Calculated properties

r2SCAN+rVV10 gives K4Na2SbAs (space group P-6m2, No. 187) a valence-band hole effective mass within the ab plane of 1.5 m₀ and a mh* (∥ c) of 14 m₀.

r²SCAN predicts that Sr2PdO4 (space group Pbam, No. 55) has a hole effective mass along the b axis of 1.5 m₀, a mh* (∥ c) of 2.3 m₀ and an effective mass of holes in the a direction of 3.0 m₀.

r2SCAN+rVV10 predicts that CsGdMgTe3 (space group Cmcm, No. 63) has an effective mass of holes in the a direction of 0.27 m₀, a mh* (∥ c) of 1.9 m₀ and a hole effective mass along the b axis of 2.7 m₀.

r²SCAN gives K2Cu3P4O12F4 (space group P21/c, No. 14) a hole effective mass along the b axis of 1.9 m₀.

r2SCAN+rVV10 predicts that CsInAl2Br8 (space group R-3, No. 148) has a valence-band hole effective mass within the ab plane of 3.1 m₀ and a mh* (∥ c) of 35 m₀.

r2SCAN+U predicts that Cr2UO6 (space group P-31m, No. 162) has a valence-band hole effective mass within the ab plane of 6.2 m₀ and a mh* (∥ c) of 3.8 m₀.

r²SCAN predicts that Na3Rh3PuS8 (space group R-3m, No. 166) has a valence-band hole effective mass within the ab plane of 7.4 m₀ and a mh* (∥ c) of 15 m₀.

r2SCAN+rVV10 predicts that C18H10Br2N2O2S (space group C2/c, No. 15) has an effective mass of holes at an angle of 8° to [101] of 2.4 m₀, a hole effective mass along the b axis of 2.6 m₀ and an effective mass of holes at an angle of 8° to [10−1] of 33 m₀.